Task: estimate the r2SCAN result for W at the Σ11 (332)[1-10] symmetric tilt grain boundary in bcc Mo (substituting for Mo, 1.07 solute atoms per nm²) (remark: the solute's site lies off the boundary plane).
Answer: minimum W-Mo distance 2.72 Å, net Bader charge of the W solute atom -0.17 e and expansion normal to the boundary relative to the clean boundary 0.00 Å